Simulation summary

Within HSE06 hybrid DFT, Bi<sub>4</sub>O<sub>4</sub>SeTe in Cmmm, orthorhombic is found to have a calculated E<sub>g</sub>^dir of 1.601 eV.